DFT results

formula, symmetry, theory, result
iron phosphate, Pbca, r2SCAN+U, magnetic moment per atom 0.0 μ_B/atom
La12Zn5Sn, Immm, r²SCAN, density of states at the Fermi level 1.01 per eV per atom
Cs2Cu2CdBr6, C2/m, HSE06, theoretical E_g (direct) 1.81 eV; theoretical band gap including spin-orbit coupling 1.80 eV
CeOBr2, P21/m, r2SCAN+rVV10, electron effective mass along b 14 mₑ; m_e* (3° from [10−1]) 43 mₑ
Mg3In2F8, C2/m, r2SCAN+rVV10, In 5s electron count per atom (filled states) 1.8; centroid of the occupied In 5s PDOS (E_VBM = 0) -1.56 eV; In 5p electron count per atom (filled states) 0.5; centroid of the occupied In 5p PDOS (E_VBM = 0) -3.29 eV; F 2p electron count per atom (filled states) 5.8; centroid of the occupied F 2p PDOS (E_VBM = 0) -4.90 eV
Tb2Al3Si2, C2/m, r²SCAN, "ħω_p (intraband, unscreened) 4.29 eV; minimum unscreened plasma energy over polarizations 3.83 eV; energy of the lowest plasmon mode 15.57 eV; solar absorptivity of the opaque material 42 %; luminous transmittance T_lum for a 10 nm thin film 16 %; hyperbolic window width 0.00 eV"
Ta3PtN, P2_1/m, r²SCAN, average interband contribution to Im(ε) in the 800–2500 nm range 37
Ba3Y2OsO9, P-3m1, r²SCAN, density of states at the Fermi level 0.38 per eV per atom